Computed values

Zn2PI (R3m), Ge substituting for P, 1 in 7
functional: DFT-LDA
remark: doubtful
net magnetic moment of the simulation cell (spin only): 0.284 Bohr magnetons
maximum spin magnetic moment on a single atom: 0.027 Bohr magnetons

α′-Ag₃In (Pm-3m), magnesium substitutional on silver, on 1 of 24 sublattice sites
functional: DFT (PBEsol)
remark: doubtful
energy of substitution: -0.41 eV

hexagonal NbWO₄ (P-6m2), bismuth substitutional on tungsten, doped at 1 in 4, biaxially strained by +1.5% in the (0001) plane
functional: PBE+D3(BJ)
cell parameter a: 2.935 Å
length of lattice vector c: 9.812 Å
⟨dNN⟩ (dopant site, 6-fold coordination): 2.301 Å
ΔV_atom/V_atom: 0.189 %

SnHfO3 (R-3), sheet, 1 layer
functional: SevenNet-l3i5 (machine-learned potential)
remark: doubtful: it includes the strain energy of another functional's geometry
ΔHf: -2.59 eV atom⁻¹

chalcopyrite copper indium diselenide, (110)-oriented surface, film thickness 8.3 Å
functional: PBE+D3(BJ)
remark: doubtful: it includes the strain energy of another functional's geometry
specific surface energy: 0.60 J/m2

N-melilite (Y₂Si₃N₄O₃), (100)-oriented surface, film thickness 7.6 Å
functional: DFT (PBE)
conduction band minimum below the vacuum level: 2.95 eV

monoclinic NiPtO₄ (P2/m), two-dimensional crystal, 1 monolayer
functional: rev-vdW-DF2
cleavage energy Ecl: 0.33 J/m2

HfTe5 (Cmcm), sheet, 1 layer
functional: r2SCAN+D3(BJ)
remark: doubtful: the k-mesh, or the interpolation on it, may be too coarse
cleavage energy Ecl: 0.28 J/m2